Within PBEsol on HSE06 geometries, the point defect Si_Sn in cassiterite (SnO2) (charge +1, spin 1/2, about C2v symmetry, nucleus: Sn with 6 O at 2.06 to 2.11 Å, 4.85 Å from the atom with the most spin) (remark: the isotropic part lacks core polarization) is found to have a ¹¹⁹Sn isotropic hyperfine parameter of 18.6 MHz and a ¹¹⁹Sn dipolar hyperfine coupling T (A∥ = a_iso + 2T) of 0.37 MHz.